DFT results

RPA+ on HSE06's orbitals predicts that Be diffusing interstitially in zinc-blende ZnS (2+ charge state) (remark: this method missed its lab check) has a 3D migration barrier of 1.38 eV. r²SCAN predicts that Ag diffusing interstitially in β-silicon nitride (space group P63/m, no. 176) (neutral charge state, unpaired electrons: 1) has a migration barrier height along [0 0 1] of 0.09 eV. r²SCAN predicts that Ag diffusing interstitially in monoclinic hafnia (space group P21/c, no. 14) (1+ charge state) has a 3D migration barrier of 2.57 eV. r²SCAN predicts that Ti diffusing interstitially in bixbyite yttria (space group Ia-3, no. 206) (2+ charge state, unpaired electrons: 2) has a 3D migration barrier of 2.01 eV. RPA+ on r²SCAN's orbitals gives Co diffusing interstitially in zinc-blende boron arsenide (1+ charge state, unpaired electrons: 2) (remark: this method missed its lab check) a 3D migration barrier of 1.89 eV. HSE06 predicts that v_Si-mediated Ge_Si diffusion in 4H-silicon carbide (2- charge state, unpaired electrons: 2) (remark: this method missed its lab check) has a migration barrier in the (0 0 1) plane of 3.05 eV. r²SCAN predicts that Cu diffusing interstitially in monoclinic zirconium dioxide (1+ charge state) (remark: this method missed its lab check) has a migration barrier in the (1 0 0) plane of 1.72 eV. HSE06 on a learned potential's paths gives In migration by the vacancy mechanism in bixbyite In2O3 (space group Ia-3) (charge: 3, path: the easiest) a migration energy ΔE_m of 2.02 eV. HSE06 on a learned potential's paths predicts that Ni migration by the vacancy mechanism in La3NiAlS7 (space group P63) (charge: 2, path: the easiest) has a migration energy ΔE_m of 0.88 eV. HSE06 gives Cu diffusing interstitially in β-gallium(III) oxide (space group C2/m, no. 12) (1+ charge state) a migration barrier height along [0 1 0] of 0.16 eV. r²SCAN on a learned potential's paths predicts that Ca diffusion via vacancies in CaNbO4 (space group P-1, no. 2) (ion charge: 2, path: the easiest) has a migration energy ΔE_m of 1.53 eV. RPA+ on r²SCAN's orbitals predicts that Fe diffusing interstitially in α-quartz silica (1+ charge state, unpaired electrons: 3) (remark: this method missed its lab check) has an E_mig for diffusion along [0 0 1] of 0.16 eV. r²SCAN gives Fe diffusing interstitially in zinc-blende gallium arsenide (space group F-43m, no. 216) (1+ charge state, unpaired electrons: 3) (remark: The search reached its limit of time before it had tried every likely hop, so a lower path is likelier than usual) a 3D migration barrier of 0.39 eV. r²SCAN gives Mg diffusing interstitially in zinc-blende aluminum arsenide (2+ charge state) a 3D migration barrier of 1.07 eV. r²SCAN+U on a learned potential's paths gives Mg diffusion via vacancies in Mg2Mo3O8 (space group P63mc, no. 186) (ion charge: 2, path: the easiest) a migration energy ΔE_m of 1.23 eV. HSE06 predicts that Mn migration by the interstitial mechanism in TiO2 (space group P42/mnm) (rutile, charge +3, unpaired electrons: 4) has a migration barrier height along [0 0 1] of 0.55 eV. r²SCAN predicts that S diffusing interstitially in corundum aluminum oxide (space group R-3c, no. 167) (2+ charge state) has a 3D migration barrier of 2.35 eV. r²SCAN gives Cl diffusing interstitially in rutile tin dioxide (space group P42/mnm, no. 136) (1+ charge state) a migration barrier height along [0 0 1] of 0.65 eV and an upper limit of the migration energy for three-dimensional diffusion of 1.13 eV. RPA+ on HSE06's orbitals predicts that Sn diffusing interstitially in zinc-blende ZnTe (neutral charge state) (remark: this method missed its lab check) has a 3D migration barrier of 0.41 eV. RPA+ on r²SCAN's orbitals predicts that Br diffusing interstitially in wurtzite gallium nitride (1- charge state) (remark: this method missed its lab check) has a 3D migration barrier of 1.49 eV. HSE06 on a learned potential's paths gives O migration by the vacancy mechanism in Sr2CuO3 (space group Immm) (charge: -2, path: the easiest) a migration energy ΔE_m of 0.92 eV. r²SCAN predicts that Br diffusing interstitially in zinc-blende cadmium telluride (1+ charge state) (remark: this method missed its lab check) has a 3D migration barrier of 0.56 eV. RPA+ on HSE06's orbitals gives B diffusing interstitially in zinc-blende ZnSe (3+ charge state) (remark: this method missed its lab check) a 3D migration barrier of 1.04 eV. HSE06 predicts that Co diffusing interstitially in bulk 2H-tungsten diselenide (neutral charge state, unpaired electrons: 1) (remark: At the lowest form or the saddle a carrier is only weakly bound, and spreads over much of the supercell; this method missed its lab check) has a migration barrier in the (0 0 1) plane of 0.87 eV. r²SCAN predicts that In diffusing interstitially in orthorhombic disilicon dinitride oxide (space group Cmc21, no. 36) (1+ charge state) has a migration barrier height along [0 0 1] of 0.82 eV. r²SCAN gives Br diffusing interstitially in wurtzite zinc oxide (1+ charge state) (remark: In r2SCAN a form with the displaced host atom further from the guest, or the host further rearranged, lies up to 0.2 eV below the lowest compact form; this method missed its lab check) a migration barrier in the (0 0 1) plane of 0.54 eV. HSE06 on a learned potential's paths predicts that Zn diffusion via vacancies in Zn2GeSiN4 (space group I-4, no. 82) (ion charge: 2, path: the easiest) has a migration energy ΔE_m of 1.25 eV. RPA+ on r²SCAN's orbitals gives N diffusing interstitially in rutile germania (1+ charge state) (remark: this method missed its lab check) a 3D migration barrier of 0.82 eV. CCSD(T) embedded in RPA+ predicts that C diffusing interstitially in wurtzite aluminum nitride (2+ charge state) (remark: this method missed its lab check) has a migration barrier in the (0 0 1) plane of 1.43 eV. HSE06 predicts that v_In-mediated Y_In diffusion in zinc-blende indium phosphide (space group F-43m, no. 216) (3- charge state) has a 3D migration barrier of 1.83 eV and a max. E_TS over solute jumps of 0.39 eV. HSE06 on a learned potential's paths predicts that Ag diffusion via vacancies in Ag2MgSiTe4 (space group I-42m, no. 121) (ion charge: 1, path: the easiest) has a migration energy ΔE_m of 0.68 eV. CCSD(T) embedded in RPA+ predicts that N migration by the vacancy mechanism in MgO (rock-salt, on O's site, paired with a vacancy of O, charge -1) (remark: The region's orbitals weren't clearly set apart from the rest in both structures, so the two regions may not be alike; The program warned of embedding_orbital_count_uncertain; this method missed its lab check) has a 3D migration barrier of 5.36 eV.